Calculated properties

r²SCAN+rVV10 gives tetragonal P42/nmc HfO2 with La and Nb substituting 6.25% and 6.25% of the cations, respectively (0% biaxial strain relative to the polar phase's (001) plane, lowest-energy orientation for this phase, one Hf28La2Nb2O64 SQS cell) (remark: the tetragonal cell is distorted, and is tetragonal only on average) a Bader charge of Hf (average) of 2.73 e. r²SCAN+rVV10 predicts that Pca2₁ HfO2 with Ba on 6.25% and Mo on 6.25% of the cation sites (zero pressure, one Hf28Ba2Mo2O64 SQS) has a Bader charge of Hf (average) of 2.73 e. r²SCAN+rVV10 gives monoclinic (P21/c) Hf0.5Zr0.5O2 with N on 3.12% of the anion sites and compensating vacancies on 1.56% of the O sites (clamped to the polar phase's (111) plane at 0% biaxial strain, in its own lowest orientation, one quasi-random Hf16Zr16O61N2 cell) (remark: the monoclinic phase is strongly distorted) a Bader charge of Hf (average) of 2.71 e, a Bader charge of Zr (average) of 2.68 e, a Bader charge of O (average) of -1.36 e and a Bader charge of N (average) of -1.75 e. r²SCAN+rVV10 predicts that polar orthorhombic (Pca21) HfO2 with Ti on 6.25% of the cation sites ((111) film at -2% biaxial strain, one quasi-random Hf30Ti2O64 cell) has a Bader charge of Hf (average) of 2.73 e.